Simulation summary

Cs2PbSnI6 (space group Fm-3m); HSE; enthalpy of formation: -1.07 eV/atom
CuFeI6K2 (space group P2_1/c, no. 14); r²SCAN+rVV10; enthalpy of formation: -0.78 eV/atom
CuMn2Se4Sn (space group I-42m, no. 121); GGA-PBE; enthalpy of formation: -0.33 eV/atom
Lu6Co6Ni16Al (space group P3m1); r²SCAN; enthalpy of formation: -0.25 eV/atom
YTeCl (space group Pmmn); r²SCAN+rVV10; enthalpy of formation: -2.09 eV/atom
Cs2SbBr6 (space group Fm-3m); r²SCAN; enthalpy of formation: -1.32 eV/atom; vs measured: Cs2SbBr6 (I41/amd): formation enthalpy = -268.3 kcal/mol (298 K)
SrAg6O8 (space group Fm-3m); r²SCAN; enthalpy of formation: -0.54 eV/atom
TlAg(NO2)2 (space group P1); r²SCAN; enthalpy of formation: -0.27 eV/atom
As2EuMg (space group P6_3/mmc, no. 194); r²SCAN; enthalpy of formation: -0.91 eV/atom
BaLaO6RuZn (space group P1, no. 1); r²SCAN; enthalpy of formation: -2.36 eV/atom
VP2O7 (space group Fdd2); r²SCAN+U; enthalpy of formation: -2.43 eV/atom
CFe3Pt (space group Pm-3m, no. 221); r²SCAN; enthalpy of formation: 0.02 eV/atom
KTcO(PO4) (space group Pnma); r²SCAN; enthalpy of formation: -2.10 eV/atom
Br2K5NaO2 (space group Amm2, no. 38); r²SCAN+rVV10; enthalpy of formation: -1.54 eV/atom
BaK2Pt2 (space group Ibam, no. 72); GGA-PBE; enthalpy of formation: -0.16 eV/atom
AsCuNi7 (space group P4_2/mnm, no. 136); GGA-PBEsol; enthalpy of formation: -0.07 eV/atom
CsS3Sn (space group P-1, no. 2); r²SCAN+rVV10; enthalpy of formation: -0.88 eV/atom
FeO4Pd (space group Cmmm, no. 65); r²SCAN; enthalpy of formation: -0.90 eV/atom
Mg5Au6Sn9 (space group R3m); r²SCAN; enthalpy of formation: -0.34 eV/atom
MnFe4Al2Si (space group P4/mmm); GGA-PBEsol; enthalpy of formation: -0.34 eV/atom
Re2CoNiSi2 (space group Cmcm); r²SCAN; enthalpy of formation: -0.29 eV/atom
pyrite-type stannic oxide (space group Pa-3, no. 205); HSE; enthalpy of formation: -1.57 eV/atom; vs measured: SnO2 (P42/mnm): formation enthalpy = -577.6 kJ/mol (298 K)
CsFeS2 (space group I-4m2, no. 119); GGA-PBE; enthalpy of formation: -0.72 eV/atom
O12Y4Zr3 (space group P1, no. 1); r²SCAN; enthalpy of formation: -3.81 eV/atom
RbLi2AlF6 (space group R-3); r²SCAN; enthalpy of formation: -3.46 eV/atom
sulvanite-type copper tantalum telluride; r²SCAN+rVV10; enthalpy of formation: -0.29 eV/atom
B6Cr12La (space group R-3m, no. 166); GGA-PBEsol; enthalpy of formation: -0.12 eV/atom
HfInRu2 (space group Fm-3m, no. 225); r²SCAN; enthalpy of formation: -0.50 eV/atom
TaCo3B2 (space group P6/mmm); r²SCAN; enthalpy of formation: -0.33 eV/atom
Rb4Hf3O8 (space group R-3m); r²SCAN; enthalpy of formation: -2.72 eV/atom
Lu3HgN (space group Pm-3m); GGA-PBE; enthalpy of formation: -0.93 eV/atom
Mg3NiSc3Si2 (space group P-62m, no. 189); r²SCAN; enthalpy of formation: -0.51 eV/atom